Simulation summary

1. NiAu2In6 (P-3m1): r²SCAN calculated density 9.52 g/cm^3, E_hull (compound itself excluded from the hull) -2 meV atom⁻¹, cohesive energy (E_coh) 3.14 eV atom⁻¹, total density of states (TDOS) at EF 0.32 per eV per atom
2. Rh2Bi (#62): r²SCAN+rVV10 calculated density 13.47 g/cm^3, E_hull (compound itself excluded from the hull) 149 meV atom⁻¹, cohesive energy (E_coh) 4.68 eV atom⁻¹, total density of states (TDOS) at EF 0.72 per eV per atom
3. GaB26As27 (F-43m), interstitial H: the study of a defect (r²SCAN, against HSE06's band edges) defect formation energy at mid-gap under the most favorable growth conditions 2.93 eV
4. Ru3Ge4As3 (#229): r²SCAN+rVV10 calculated density 8.42 g/cm^3, E_hull (compound itself excluded from the hull) 85 meV atom⁻¹, cohesive energy (E_coh) 4.81 eV atom⁻¹
5. BaLaAgTe3 (#63): r²SCAN+rVV10 E_form -1.56 eV atom⁻¹
6. EuZr6WO16 (#1): HSE06 computed bandgap 0.34 eV
7. CsSc2Zr5N8 (#187): r²SCAN+rVV10 mean atomic volume 13.1 Å³/atom
8. Cu16Mg7PtSi8Se24S8 (#8): r²SCANh computed bandgap 0.74 eV